According to r2SCAN meta-GGA, an O atom (bonded to 1 In and 2 Zn; to 1 In and 3 Zn without the defect; 3.05 Å from the defect) at an O vacancy holding one H (charge +1; as H on metal; the missing O was bonded to 2 In and 2 Zn; nearest metals Zn at 2.0 Å, In at 2.3 Å, In at 2.3 Å, Zn at 3.0 Å and Zn at 3.1 Å) in amorphous oxide with a metal composition of In:Ga:Zn = 2:1:3 (remark: such values missed their lab check; a learned potential made the glass) has a ¹⁷O quadrupole coupling C_Q (eQV_zz/h) of 5.05 MHz and a η (EFG) of 0.58.
According to LAK on r2SCAN geometries, an O atom (bonded to 4 Zn; 3.33 Å from the defect) at an O vacancy (charge +2; the missing O was bonded to 1 In, 1 Ga and 2 Zn; nearest metals Ga at 2.2 Å, Zn at 2.2 Å, Zn at 2.3 Å, In at 2.5 Å and Zn at 2.9 Å) in amorphous oxide with a metal composition of In:Ga:Zn = 1:3:6 (remark: such values missed their lab check; a learned potential made the glass) has a ¹⁷O quadrupole coupling C_Q (eQV_zz/h) of -2.80 MHz.
According to r2SCAN meta-GGA, an O atom (bonded to 1 In and 2 Ga at 1.83 to 2.09 Å) in amorphous In-Ga-Zn oxide (In:Ga:Zn = 2:3:1) (defect-free, quenched sample 5) (remark: such values missed their lab check; a learned potential made the glass) has a ¹⁷O quadrupole coupling C_Q (eQV_zz/h) of 4.69 MHz and a η (EFG) of 0.57.
According to HSE06 on r2SCAN geometries, an O atom (bonded to 1 Ga and 3 Zn; 3.20 Å from the defect) at interstitial H (charge +1; as a hydroxyl; nearest metals Zn at 2.4 Å, Zn at 2.5 Å, Ga at 2.6 Å, Zn at 2.7 Å and Ga at 3.0 Å) in amorphous Ga-Zn oxide (Ga:Zn = 2:1) (remark: such values missed their lab check; a learned potential made the glass; includes a lasting rearrangement of the glass; the sign means little, as η is near 1) has a ¹⁷O quadrupole coupling C_Q (eQV_zz/h) of -2.72 MHz.